## hafnon (hafnium silicate), Cu replacing Hf, charge -1, S = 1, approximately C2v symmetry
DD-PBE0 on HSE06 geometries results
combined contribution of all copper atoms to the net spin magnetisation: 1.11 electrons
combined contribution of all hafnium atoms to the net spin magnetisation: 0.00 electrons
combined contribution of all oxygen atoms to the net spin magnetisation: 0.88 electrons
combined contribution of all silicon atoms to the net spin magnetisation: 0.01 electrons

## wurtzite ZnO (P63mc), Cu on Zn's site next to N on O's site, charge +3, spin 1/2, about Cs symmetry
DD-PBE0 on HSE06 geometries results
remark: may be spin-contaminated
combined contribution of all copper atoms to the net spin magnetisation: -0.45 electrons
combined contribution of all nitrogen atoms to the net spin magnetisation: 1.04 electrons
combined contribution of all oxygen atoms to the net spin magnetisation: 0.37 electrons
combined contribution of all zinc atoms to the net spin magnetisation: 0.04 electrons